{"formula": "hydroxylated (-111) surface of monoclinic ZrO2 with 4.5 bridging OH groups per nm²", "case": "band of the bend of OH bonded to two Zr (the lower in wavenumber of 2 such; one mode per cell) at the reacting site before the step O-HfCl3* + H2O → O-HfCl2(OH)* + HCl (earlier: HfCl4 binds at O-H and loses Cl as HCl), slab model with a cell area of 1.3 nm²", "xc": "rev-vdW-DF2", "remark": "such values missed their lab check in r2SCAN+rVV10", "harmonic frequency [cm^-1]": 709}
{"formula": "the product complex of the gas-phase ligand exchange MoO2(acac)2 + SiH(CH3)3 → MoH(O)2(acac) + Si(CH3)3(OC(CH3)(CHC(CH3)(O)))", "case": "singlet; acac: acetylacetonate", "xc": "ωB97X-D3(BJ)", "S − S(separated reactants) at 298 K and 1 bar [J/(mol K)]": -175.3, "Hirshfeld fragment charge (first reactant) [e]": -0.09}
{"formula": "HfSiO4 (hafnium(IV) silicate)", "sg": "I4_1/amd, tetragonal", "case": "Ru substitutional on Si", "xc": "DD-RSH-CAM", "shortest Ru–O bond length, q = +3 [Å]": 1.68, "Ru dopant offset from the lattice site at q = +3 [Å]": 0.38, "shortest Ru–O bond length, q = +2 [Å]": 1.71, "Ru dopant offset from the lattice site at q = +2 [Å]": 0.00, "shortest Ru–O bond length, q = +1 [Å]": 1.78, "Ru dopant offset from the lattice site at q = +1 [Å]": 0.00}
{"formula": "adsorbed cyclo[CH(SiI3)CHCHCHCH] on TiSi2(131) in the C54 structure with Si/Ti termination (lattice axes ordered a < b < c)", "xc": "detailed balance with unit sticking on optB88-vdW//rev-vdW-DF2", "remark": "the same calculation in rev-vdW-DF2 missed its lab check on binding energies; some starts fell apart, so it may be short-lived", "log10(k_des/s⁻¹) at 200 °C": -6.0, "log10(k_des/s⁻¹) at 300 °C": -1.6, "log10(k_des/s⁻¹) at 400 °C": 1.4}
{"formula": "Si-H bond scission in Si(SiH3)F2-H by HF plus H3O⁺ in aqueous solution (model of silicon)", "case": "extra explicit H2O: 3, etchant: 1 mol/L, preassociated, mechanism: associative", "xc": "ωB97M-V/SMD//B3LYP-D4", "remark": "this method missed its lab check", "effective activation Gibbs energy at 25 °C (maximum rise above the lowest preceding minimum, reactants included) [kJ mol⁻¹]": 66.7, "log10 k (Eyring, per bond, k in s⁻¹, 25 °C, 1 M preassociated etchant)": 1.1}
{"formula": "reaction of the OH⁻ anion with Si(OH)F2–OSiH3 (model compound for SiO2) that cleaves the Si–O linkage in water", "case": "4 additional explicit water molecules, 1 M etchant, associative mechanism", "xc": "ωB97M-V/SMD//B3LYP-D4", "remark": "this method missed its lab check", "product complex (PC) electronic energy relative to infinitely separated reactants [kJ mol⁻¹]": -102.9}
{"formula": "4H-SiC (P63mc) with Ti on 6.25% of the C sites (3.0×10²¹ cm⁻³)", "case": "periodic array of neutral dopants, site beside 4 Si (quasi-cubic), at the undoped r2SCAN lattice, site symmetry m, no spin-orbit coupling", "xc": "HSE06 on r²SCAN geometries", "remark": "not checked against measurements; the structure may be peculiar to so small a cell", "calculated mean energy of the third-lowest impurity band in the gap (above the valence band edge) [eV]": 2.39, "calculated bottom of the third-lowest impurity band in the gap (above the valence band edge) [eV]": 1.95, "calculated top of the third-lowest impurity band in the gap (above the valence band edge) [eV]": 2.62, "filling of the third-lowest impurity band in the gap [%]": 100, "share on Ti of the third-lowest impurity band in the gap [%]": 53, "share on Ti's neighbors of the third-lowest impurity band in the gap [%]": 21}
{"formula": "hydroxylated α-cristobalite SiO2(101) with 4.9 single silanols per nm²", "case": "reaction O-V(NMe2)3* + H2O + H2O → O-V(NMe2)2(OH)* + HNMe2 + H2O (co-reactant's ligand exchange; following O-H* + V(NMe2)4 → O-V(NMe2)3* + HNMe2; the grafted V is bonded to one O of the surface), 1.63 nm² simulation cell", "xc": "transition-state theory on HSE06-D3(BJ)//r²SCAN+rVV10", "remark": "r2SCAN+rVV10 missed its lab check on barriers; the products lie above the transition state; the reference surface isn't in its lowest form; the reference surface relaxed to a lower form", "base-10 logarithm of the rate constant (s⁻¹) at 100 °C, with the adsorbed state as the initial state": 4.7, "base-10 logarithm of the rate constant (s⁻¹) at 200 °C, with the adsorbed state as the initial state": 5.7, "base-10 logarithm of the rate constant (s⁻¹) at 300 °C, with the adsorbed state as the initial state": 6.3, "base-10 logarithm of the rate constant (s⁻¹) at 400 °C, with the adsorbed state as the initial state": 6.8}
{"formula": "clean TiN(100) surface", "case": "Cl atom (bonded to Ti of the surface) of reacted PCl3 (split into Cl2P (on Ti) and Cl (on Ti)), coverage 0.86 × 10¹⁴ cm⁻²", "xc": "PBEsol ΔSCF on r²SCAN+rVV10 geometries", "remark": "not checked against measurements; other products may be lower", "Cl 2p3/2 BE shift (after adding the work function of the surface without adsorbates, reference: Cl attached to P in PCl3 vapor) [eV]": -5.48}
{"formula": "β-gallium sesquioxide", "case": "Zn-Mg pair (Zn_Ga–Mg_Ga), charge -1, spin 1/2, on the Ga site with 4 O at a mean 1.84 Å and the Ga site with 6 O at a mean 2.00 Å, about C1 symmetry, nucleus: Ga with 6 O at 1.94 to 2.10 Å, 3.4 Å from the atom with the most spin", "xc": "DD-PBE0 on HSE06 geometries", "remark": "the isotropic part lacks core polarization", "isotropic hyperfine parameter a(⁶⁹Ga) [MHz]": -10.3, "b(⁶⁹Ga) (axial hf term, A∥ = a + 2b) [MHz]": 0.41}
{"formula": "amorphous In-Zn-O with In:Zn = 2:1", "case": "In atom (bonded to 5 O; to 6 O without the defect; 2.99 Å from the defect) at an O vacancy (charge +2; the missing O was bonded to 2 In and 1 Zn; nearest metals In at 2.1 Å, Zn at 2.4 Å, In at 3.0 Å, Zn at 3.0 Å and In at 3.2 Å)", "xc": "r2SCAN meta-GGA", "remark": "not checked against measurements; a learned potential made the glass; includes a lasting rearrangement of the glass; without the cell's charged background, about 0.2 eV higher per unit of positive charge; with the core hole its sign may differ", "initial-state chemical shift of the In 1s binding energy from its mean in the defect-free film [eV]": 0.30, "In 1s binding energy shift in the initial-state approximation, relative to the same atom without the defect [eV]": 0.26}
{"formula": "HfO2(-111) (monoclinic), bare then modified, O ⟶ 2 Cl at 3.1 nm⁻²", "case": "recoil ejection of HfCl from the surface, single trajectory, E_recoil = 25.31 eV, HfCl with its bridging ligands kicked collectively along the outward normal, 4 Hf–O + 1 Hf–Cl + 1 Cl–Hf bonds to the surface, Hf depth 2.33 Å below the top atom, cell area 1.31 nm², 0 K, leaving fragment = kicked atoms + ligands still attached − any lost", "xc": "r²SCAN molecular dynamics", "F_restore on the departing fragment, t = 338.8 fs [eV/Å]": 1.53}
{"formula": "uncovered (10-10) surface of hexagonal wurtzite-type ZnO", "case": "ordered monolayer of the sulfonic acid C4H10O3S (R-SO3H → RSO3* + H*, R = butyl, H* on a surface anion), coverage 3.98 molecules nm⁻², 2 per surface cell", "xc": "rev-vdW-DF2", "remark": "this kind of calculation missed its lab check; such tilts were far too large", "average angle between the molecular tails and the surface normal [deg]": 41}
{"formula": "cubic yttrium sesquioxide", "sg": "Ia-3, cubic", "case": "vacancy-Hf pair (Vac_O–Hf_Y), charge 0, spin 1/2, on the Y site with 6 O at a mean 2.28 Å, about C1 symmetry, nucleus: O with 4 Y at 2.24 to 2.31 Å, 4.46 Å from the atom with the most spin", "xc": "DD-PBE0 on HSE06 geometries", "isotropic part of the ¹⁷O hyperfine tensor [MHz]": -7.72, "anisotropic ¹⁷O hyperfine coupling constant b (A∥ = a + 2b) [MHz]": -1.89, "¹⁷O NQCC [MHz]": -0.77, "Voronoi atomic spin population ρ [electrons]": 0.037}
{"formula": "reaction MoO2(acac)2* + O* → MoO2(CH3C(O)CC(CH3)O)(acac)* + OH* on Mo(110) precovered with 4.6 O per nm²", "case": "1.75 nm² cell, acac: acetylacetonate", "xc": "harmonic transition-state theory on rev-vdW-DF2", "remark": "this method missed its lab check on clean surfaces' barriers; may be too fast, as any rise to the separated fragments isn't counted", "log10(k_f/s⁻¹) at 200 °C, per site at unit coverages": 0.9, "log10(k_f/s⁻¹) at 300 °C, per site at unit coverages": 3.0, "log10(k_f/s⁻¹) at 400 °C, per site at unit coverages": 4.6}
{"formula": "substitutional Al_Hf defect at the (010) 180° domain wall of Pca2_1 HfO2", "case": "in-register polar layers, tetragonal pattern unchanged, biaxial strain -1% in the plane normal to the polar axis, defect charge -1, non-polar parent-cell position (0, 0, 0), 1 defect/53 Å² of wall", "xc": "r²SCAN on r²SCAN+rVV10 geometries", "remark": "not checked against measurements; uncorrected for its images' field, which can attract the wall", "absolute difference in defect energy between the two domains [eV]": 0.001}
{"formula": "polar Pca2₁ HfO2 with cation-site fractions of 6.25% Ba and 6.25% Mo", "case": "fully relaxed, one Hf28Ba2Mo2O64 SQS, lowest unconstrained polarization switching pathway found for 32 f.u.", "xc": "HSE06 on r²SCAN+rVV10 geometries", "remark": "the saddle is unconfirmed", "calculated VBM–CBM gap (at the transition state) [eV]": 3.2}
{"formula": "wurtzite AlN with Fe on 25% of the cation sites", "case": "stress-free, one quasi-random Al36Fe12N48 cell", "xc": "HSE06 hybrid DFT", "remark": "an electronic state is unsure", "piezoelectrically stiffened longitudinal sound velocity along the c axis [km/s]": 9.81}
{"formula": "reaction Ru(CH2CHCH2)2(cod)* → Ru(cyclo[CCH2CH2CHCHCH2CH2CH])(CH2CHCH2)2* + H* on Ru(0001) precovered with 7.5 CO per nm²", "case": "1.59 nm² cell, cod: 1,5-cyclooctadiene", "xc": "rev-vdW-DF2", "remark": "this method missed its lab check on clean surfaces' barriers; the barrier may be too high, as the path starts above the reactants' lowest state; any barrier to entering the layer is left out", "TS energy vs. gas-phase reactant [eV]": -0.16}
{"formula": "bilayer of α-In2Se3-type In2Te3, top layer fourfold side down and bottom layer fourfold side up, sliding from AcBbA BcCaB to AcBbA CaAbC stacking", "case": "stacking sequence read from the bottom up, capital letters denote anions", "xc": "r²SCAN+rVV10", "remark": "this method missed its lab check; a layer's own planes slip at some shifts, so it may keep its form only by symmetry", "shear domain wall thickness in the FK model [nm]": 3.61}
{"formula": "dissociation of adsorbed SiH3CH3 into adsorbed CH3 and SiH3 on Si-terminated NbSi2(10-12) with 16.3 preadsorbed F atoms per nm²", "case": "periodic surface cell of 1.53 square nanometres", "xc": "r²SCAN+rVV10//rev-vdW-DF2", "remark": "the same calculation in rev-vdW-DF2 missed its lab check on clean surfaces' barriers; the layer has a lower arrangement that the search missed; the surface itself rearranges; the layer rearranges into a higher form than its reference, and a lower one may exist; may include a further rebuilding of the surface; a lower path, on which other bonds change too, may exist", "TS energy vs. gas-phase reactant [eV]": 4.66}
{"formula": "reaction ZrI* + H* → Zr* + HI* on Si-terminated ZrSi2(021) (axes c < a < b)", "xc": "optB88-vdW//rev-vdW-DF2", "remark": "the same calculation in rev-vdW-DF2 missed its lab check; the path's real top is probably higher; probably too high; only an estimate, as no saddle converged", "energy barrier measured from the isolated adsorbed reactants [eV]": 2.62}
{"formula": "NH2/NH-terminated β-Si3N4(0001) (6.0 NH2 nm⁻², 6.0 NH nm⁻²)", "case": "band of the symmetric Si-N stretch of NH bonded to two Si (mixed with the rock of CH3 bonded to Si; symmetric Si-C stretch of CH3 bonded to Si; one mode per cell) at the reacting site after the step N-H* + SiMe3Cl → N-SiMe2Cl* + CH4, slab model with a cell area of 1.5 nm²", "xc": "r²SCAN+rVV10", "remark": "the product may have lower forms; less sure, as it couples to atoms that were held", "relative weight of the specified vibration in the band [%]": 29}
{"formula": "quartz-type germanium(IV) oxide", "case": "Li substitutional on Ge, using elemental reference phases for the atomic chemical potentials", "xc": "HSE06 hybrid DFT", "remark": "not checked against measurements", "formation energy at the VBM for charge state -2 [eV]": 13.19, "formation energy at the VBM for charge state -3 [eV]": 17.88}
{"formula": "F–Si(100)(2×1) with one Si–F bond per dimer atom", "case": "N atom (bonded to 2 C and Ti; one of 3 alike) of intact adsorbed Ti(NMe2)4, coverage 0.85 × 10¹⁴ cm⁻²", "xc": "PBEsol ΔSCF on r²SCAN+rVV10 geometries", "remark": "not checked against measurements; partly dissociated, with a bond stretched by over 18%; at best metastable, as a reacted form is lower", "shift in nitrogen 1s binding energy from that of nitrogen bonded to 2 C and Ti in gaseous tetrakis(dimethylamino)titanium [eV]": 1.12}
{"formula": "Zr(N(CH3)2)3Cp adsorbed on Al-terminated D023-ZrAl3(110)", "xc": "detailed balance with unit sticking on rev-vdW-DF2", "remark": "this method missed its lab check on binding energies", "log10(k_des/s⁻¹) at 200 °C": 5.0, "log10(k_des/s⁻¹) at 300 °C": 7.8, "log10(k_des/s⁻¹) at 400 °C": 9.8}
{"formula": "CHF3 on the bare aluminum (111) surface", "case": "molecular adsorption, coverage 0.91 nm⁻²", "xc": "rev-vdW-DF2", "remark": "the same calculation in r2SCAN+rVV10 missed its lab check", "adsorption energy E_ads (negative = exothermic) [eV]": -0.15}
{"formula": "non-crystalline GeSe2", "case": "one NH3 molecule, site of lowest insertion energy in one supercell, nearest atom of the unperturbed glass 2.62 Å from its center, tightest contact N–Ge 2.25 Å, thermal motion neglected", "xc": "r²SCAN+rVV10", "remark": "a learned potential made the glass", "7th highest harmonic frequency of the guest (host atoms fixed) [cm^-1]": 640, "8th highest harmonic frequency of the guest (host atoms fixed) [cm^-1]": 610, "9th highest harmonic frequency of the guest (host atoms fixed) [cm^-1]": 310, "10th highest harmonic frequency of the guest (host atoms fixed) [cm^-1]": 220, "11th highest harmonic frequency of the guest (host atoms fixed) [cm^-1]": 210, "12th highest harmonic frequency of the guest (host atoms fixed) [cm^-1]": 170}
{"formula": "HfZrO4 (hafnium zirconate)", "sg": "P2_1, monoclinic", "case": "Pb substitutional on Zr, alloy with ordered site occupancies", "xc": "HSE06 hybrid DFT", "remark": "spin-orbit coupling matters here, and is left out; the host's gap may be too narrow", "E(0/2-) - E_VBM [eV]": 3.04, "E_CBM - E(0/2-) [eV]": 2.70}
{"formula": "a-SiC:H with 42 at.% H (modeled as Si40C44H60)", "case": "reaction Si-Si + HBr → Si-Br + H-Si of one molecule with one Si-Si bond, at one 2.39 Å bond picked for a low transition state, for a low product and as typical, with the attacked Si bonded to 2 C and 2 Si, and the leaving Si to 1 H, 2 C and 1 Si at angles of 98°, 116° and 116° to the bond", "xc": "r²SCAN on r²SCAN+rVV10 geometries", "remark": "the same calculation in r2SCAN+rVV10 missed its lab check on reaction energies; the glass is a bond-switching model", "net reaction energy E_rxn (reference: molecule in vacuum and empty glass matrix, negative values favorable) [eV]": -0.08}
{"formula": "Si4O5N2 on Si(001)", "case": "Si dangling bond (backed by three Si, a model of the Pb1 centre) with Al in place of the Si near the interface, 1.1 Å into the Si from interface 2", "xc": "HSE06 hybrid DFT", "remark": "one site in one model; a hybrid's energy for a metal is a doubtful reference; not checked against measurements", "passivation reaction energy (negative if exothermic) exchanging atoms with fcc Al and Si (Fermi level at mid-gap of Si) [eV]": -0.14}
{"formula": "amorphous HfO2/amorphous Al2O3 heterostructure", "case": "Hf atom (bonded to 1 H at 1.98 Å and 6 O at 2.03 to 2.30 Å; bonded to the added H; 5.7 Å into the amorphous HfO2 from the other interface) at interstitial H (charge -1; 4.2 Å into the amorphous HfO2 from the interface) in a stack", "xc": "r²SCAN ΔSCF on HSE06 geometries", "remark": "atoms' shifts narrowly missed their lab check; one small model of the interface; includes a wider rearrangement of the stack; the frozen core made Hf's shifts 21% too large in test molecules", "Hf 4f binding energy shift relative to the average inside the defect-free amorphous HfO2 [eV]": -0.53}